We ran PBE0-D3(BJ)//ωB97X-D3(BJ) on the gas-phase dissociative electron attachment e⁻ + GeCl2(OtBu) → GeCl(OtBu) + Cl⁻ (remark: not checked against measurements) and found that its thermochemical threshold energy at 0 K is -1.52 eV.

When the gas-phase ion-pair formation e⁻ + ZrMeCl3 → ZrMeCl2⁺ + Cl⁻ + e⁻ is calculated with B2GP-PLYP-D3(BJ)//ωB97X-D3(BJ) (remark: not checked against measurements), the thermochemical threshold energy at 0 K is 8.94 eV.

When the gas-phase dissociative electron attachment e⁻ + OsOCl4 → OsCl4⁻ + O is calculated with PBE0-D3(BJ)//ωB97X-D3(BJ) (remark: not checked against measurements), the thermochemical threshold energy at 0 K is 0.60 eV.

We ran B2GP-PLYP-D3(BJ)//ωB97X-D3(BJ) on dissociative electron attachment to gas-phase PdOF yielding PdO⁻ + F (remark: not checked against measurements; spin-contaminated) and found that its thermochemical threshold energy at 0 K is 2.54 eV.

When the gas-phase dissociative ionization e⁻ + tmeda → (CH3)2NCHCH2N(CH3)2⁺ + H + 2 e⁻ (parent molecule: tetramethylethylenediamine) is calculated with r²SCAN-D4//ωB97X-D3(BJ), the thermochemical threshold energy at 0 K is 8.81 eV.

When the gas-phase dissociative ionization e⁻ + C2H2 → C2H⁺ + H + 2 e⁻ (parent molecule: acetylene) is calculated with CCSD(T)//ωB97X-D3(BJ), the thermochemical threshold energy at 0 K is 17.27 eV.

When the gas-phase reaction e + ClO3 → ClO2 + O⁺ + 2e is calculated with B2GP-PLYP-D3(BJ)//ωB97X-D3(BJ) (remark: not checked against measurements), the thermochemical threshold energy at 0 K is 15.05 eV.

When the electron-induced dipolar dissociation of gaseous SnHF into H⁻ and SnF⁺ is calculated with ωB97M-V//ωB97X-D3(BJ) (remark: not checked against measurements), the thermochemical threshold energy at 0 K is 9.01 eV.

We ran r²SCAN-D4//ωB97X-D3(BJ) on dissociative electron attachment to gas-phase TeBr(NH2) producing TeBr⁻ and NH2 (remark: not checked against measurements) and found that its thermochemical threshold energy at 0 K is -0.08 eV.

We ran PBE0-D3(BJ)//ωB97X-D3(BJ) on the gas-phase dissociative ionization e⁻ + Ti(MeCp)Br3 → TiBr3⁺ + MeCp + 2 e⁻ (remark: not checked against measurements) and found that its thermochemical threshold energy at 0 K is 11.85 eV.

We ran ωB97M-V//ωB97X-D3(BJ) on the gas-phase ion-pair formation e⁻ + MoCl(OEt) → Mo(OEt)⁺ + Cl⁻ + e⁻ (remark: not checked against measurements) and found that its thermochemical threshold energy at 0 K is 7.79 eV.

We ran CCSD(T)//ωB97X-D3(BJ) on the F⁺ + CF2CHCF2 + 2e⁻ channel in electron ionization of gaseous CF3CH=CF2 (parent molecule: 1,1,3,3,3-pentafluoropropene) and found that its thermochemical threshold energy at 0 K is 22.42 eV.